Simulation summary

Within GGA-PBE, the (11-20) surface of Ti2Sn [P63/mmc] (9.4 Å film) (remark: doubtful: it includes the strain energy of another functional's geometry) is found to have a specific surface energy of 1.34 J/m^2.

A neutral W-on-Ge antisite in W5Ge3 [P63/mcm] (32-atom cell, Ge-rich) was studied in GGA-PBEsol, where its defect formation enthalpy ΔHf equals 0.09 eV.

A free-standing 2D crystal of BN [P-6m2, hexagonal] (N = 3 layers) was studied in rev-vdW-DF2, where its conduction-band effective mass equals 0.52 m₀.

WMoN2 [P3m1, trigonal] was studied in r2SCAN+rVV10, where its volume per atom equals 11.6 Å^3/atom.

Ca6As2Cl3Br3 [P-4m2, tetragonal] was studied in GGA-PBEsol, where its a-axis lattice constant equals 5.781 Å and its unit-cell edge length c equals 11.54 Å.

As substituting for S (site 1 of 2) in 4H-ZnS [P63mc] (1 in 16) was studied in optB88-vdW (remark: doubtful: the moment doesn't fit the electron count, so bands are partly filled on this k-mesh), where its total magnetic moment per cell equals 0.562 μB and its largest on-site spin moment equals 0.144 μB.

Within r2SCAN+rVV10, Mg6As2BiSb [Fmm2, orthorhombic] (remark: doubtful: it includes the strain energy of another functional's geometry) is found to have an E_form of -0.51 eV atom⁻¹.

Within LAK, B3 AlP is found to have a volume per atom of 20.8 Å^3/atom.

Within PET-OMat-S (machine-learned potential), Y3TlZnAs3P [R3m, rhombohedral] is found to have a B0 of 37 GPa.

Within DFT-LDA, a (010) slab of orthorhombic MgSiN2 (6.5 Å thin film) is found to have an IP of 5.83 eV.

Within GFN1-xTB (tight binding), Si3Ge5 [P-43m, cubic] is found to have a volume per atom of 23.4 Å^3/atom.

Within PET-OMat-S (machine-learned potential), PtPdGe [P-62m, hexagonal] is found to have a volume per atom of 15.8 Å^3/atom.